PBE+D3(BJ) run on Ga4Te3S (space group P3m1), -3% biaxial strain in the (0001) plane finished: V/N = 27 A^3/atom
PBE run on Ti6SeS5 (space group P-6m2) (remark: doubtful: it includes the strain energy of another functional's geometry) finished: ΔEf = -1.4 eV per atom
r2SCAN run on W7Mo (space group P-4m2) (remark: doubtful) finished: density of states within about 0.2 eV of the Fermi energy = 0.347 states/eV per atom
PBE+U run on VCdAgO4 (space group Pnma), uniaxially strained by -3.6% along [001], zero transverse strain finished: mh* (harmonic average over directions) = 1.877 m_0
optB88-vdW run on Ni2Pd3MnFe2 (space group Pmmm) (remark: not the ground state) finished: calculated band-gap energy = 0.0 eV
PBEsol run on MoW2Nb (space group Cmm2) finished: maximum first-shell bond length around tungsten = 3.217 Å
PBEsol run on MoWB (space group P3m1) finished: crystallographic density Dx = 12.68 g cm⁻³, average nearest-neighbor distance = 2.154 Å, lattice parameter a = 3.059 Å, lattice parameter c = 4.694 Å, average B-site bond length (6 nearest neighbors) = 2.156 Å
HSE06+D3(BJ) run on Cu2O (space group Pn-3m), -1.5% uniaxial strain along [111] finished: calculated band-gap energy = 2.1 eV; vs observed: unstrained Cu2O (cuprite, Pn-3m): band gap 2.0 eV
HSE06@PBE run on ordered Sn0.75Si0.25O2 (space group P3m1) finished: calculated band-gap energy = 3.7 eV
PET-OMAD-S (machine-learned potential) run on NbS2, sheet, under an in-plane biaxial strain of +3% finished: elastic strain energy = 16.48 meV per atom, avg. in-plane σ2D (tension > 0) = 2.650 N/m
PBE run on ordered GaTe0.5Se0.5 (space group R-3m), biaxial ε∥ = -2%, (11-20) plane (remark: doubtful: the k-mesh, or the interpolation on it, may be too coarse) finished: density of states within about 0.2 eV of the Fermi energy = 0.383 states/eV per atom
PET-OMat-S (machine-learned potential) run on Al2In4P3Sb3 (space group P3m1) finished: bulk elastic modulus = 49 GPa
r2SCAN run on chalcopyrite CuInSe2 (space group I-42d) finished: lattice parameter a = 5.804 Å, lattice parameter c = 11.67 Å, crystallographic density Dx = 5.680 g cm⁻³, average nearest-neighbor distance = 2.473 Å, d_min(Cu–any atom) = 2.423 Å; vs observed: a = 5.785, c = 11.56 Å (chalcopyrite, 298 K), density 5.77 g/cm³ (chalcopyrite)
r2SCAN+rVV10 run on SnVS4 (space group P3m1) finished: largest local magnetic moment (spin contribution) = 1.278 Bohr magnetons
PBEsol run on CdS (space group P63mc) finished: crystallographic density Dx = 4.835 g cm⁻³, average nearest-neighbor distance = 2.526 Å, lattice parameter a = 4.126 Å, lattice parameter c = 26.92 Å, average Cd-site bond length (4 nearest neighbors) = 2.526 Å; vs observed: CdS (phase not stated): density 4.82 g/cm³ (single crystal, hexagonal, class 6mm)
PET-MAD-S 1.6 (machine-learned potential) run on ordered W0.75Mo0.25Si2 (space group Cmmm), biaxial ε∥ = +0.5%, (100) plane finished: V/N = 13 A^3/atom